According to r2SCAN, AlIrF6 (R-3) (at 300 K) has a 50% thermal conductivity accumulation frequency at 100 nm grain size of 85 1/cm and a 90% thermal conductivity accumulation frequency at 100 nm grain size of 243 1/cm.